- an O vacancy near the interface of SiO2 on the polar faces of Al0.25Ga0.75N, 5.9 Å into the amorphous SiO2 from interface 1, the metal face, (0001), of Al0.25Ga0.75N against SiO2, total charge 0, reaction: among the atoms of Si-Si + H2, a step that breaks H-H and forms Si-H and Si-H: r2SCAN+rVV10 (remark: one path at one site in one model; a more direct path may be much lower; may include a change elsewhere in the stack; not checked against measurements) ΔETS vs. neutral site + H2(g) 1.65 eV
- regular bond between Hf and O near the interface of monoclinic HfO2(001) on non-crystalline SiO2, 0.1 Å into the monoclinic HfO2 from interface 2, total charge 0, reaction: among the atoms of Hf-O + H2, a step that breaks Si-O and H-H and forms Si-H, Si-O and O-H: RPBE (remark: one path at one site in one model; a more direct path may be much lower; not checked against measurements) ΔETS vs. neutral site + H2(g) 2.42 eV
- S vacancy near the interface of amorphous HfO2 on single-layer MoS2, 1.5 Å into the monolayer MoS2 from interface 2, total charge 0, reaction: the S vacancy + H2 → 2 H on its cations: HISS (remark: one path at one site in one model; a lower spin state wasn't relaxed; not checked against measurements) ΔETS vs. neutral site + H2(g) 0.57 eV
- O vacancy near the interface of amorphous Al2O3 on single-layer MoS2, 6.2 Å into the amorphous Al2O3 from interface 1, total charge 0, reaction: the O vacancy + H2 → 2 H on its cations: RPBE (remark: one path at one site in one model; may include a change elsewhere in the stack; the H2 is bound to the site; more than one step, with one saddle converged; not checked against measurements) ΔETS vs. neutral site + H2(g) 1.31 eV
- regular Hf-O bond near the interface of HfO2 on GaAs(110), 1.8 Å into the amorphous HfO2 from interface 1, the upper (110) face of GaAs against HfO2, total charge 0, reaction: Hf-O + H2 → Hf-H + H-O: r2SCAN+rVV10 (remark: one path at one site in one model; not checked against measurements) ΔETS vs. neutral site + H2(g) 1.39 eV